| formula | symmetry | system | theory | workfunction [eV] |
|---|---|---|---|---|
| Ir2 Rh1 Te6 | C2/m, #12 | (100) slab, d_slab = 10.0 Å | HSE06 | 4.9 |
| BaGa2Si2 | Cmcm | (110) surface, 11.9 Å film | LDA | 3.2 |
| In3 Sc2 Sr1 | P4/mmm, #123 | (101) slab, d_slab = 10.4 Å | HSE06 | 3.4 |
| B12 Pu1 | Fm-3m, #225 | (001) slab, d_slab = 7.4 Å | HSE06 | 5.3 |